First-principles data

DFT (PBEsol) run on SnGe3S4 (No. 6), uniaxial strain ∥ [100]: +1% finished: energy relative to the unstrained structure = 0.263 meV atom⁻¹, uniaxial stress (tension positive) = 0.424 GPa
SevenNet-l3i5 (machine-learned potential) run on Al7P3As4 (No. 5), (001) in-plane biaxial strain of -1% finished: volume = 22 Å^3/atom
DFT (PBEsol) run on TiSiC2 (P63mc) finished: elastic-constant Debye temperature TD = 678.9 K
DFT (PBE) run on Pd3Ni3GeSi2 (P-6), +1.5% biaxial strain in the (0001) plane finished: DOS within ~0.2 eV of EF = 0.264 states/eV per atom, energy relative to the unstrained structure = 1.950 meV atom⁻¹, direction-averaged in-plane stress σip (positive for tension) = 1.968 GPa
PET-MAD-S 1.6 (machine-learned potential) run on Ga2S2Te (I4/mmm) finished: volume = 20 Å^3/atom
DFT (PBE) run on Ge5Si (No. 156), (11-20) in-plane biaxial strain of +1.5% finished: computed band-gap energy = 0.0 eV
RPBE run on Fe5Co4Ni (No. 65) finished: computed band-gap energy = 0.0 eV
rSCAN run on rhombohedral BiFeO3 (R3c) finished: computed band-gap energy = 1.8 eV